Computed values

## LiDy4Se5 (I4/m), (001) surface
DFT (r2SCAN) results
H adsorption energy (r2SCAN): 0.012 eV
r²SCAN adsorption energy of CO: -0.81 eV
difference in adsorption energy (H minus CO) at the r2SCAN level: 0.82 eV

## MoPt2Si3 (Pmc21), (120) surface
DFT (r2SCAN) results
H adsorption energy (r2SCAN): -0.69 eV
r²SCAN adsorption energy of CO: -1.80 eV
difference in adsorption energy (H minus CO) at the r2SCAN level: 1.11 eV

## Hf3Se4 (P63/m), (11-20) surface, slab: large
DFT (r2SCAN) results
H adsorption energy (r2SCAN): -1.23 eV

## GaZr4N3 (P63/mmc), (10-10) surface
DFT (r2SCAN) results
H adsorption energy (r2SCAN): -0.71 eV
N adsorption energy (r2SCAN): -1.98 eV
r2SCAN-calculated ΔΔE_ads(H − N): 1.27 eV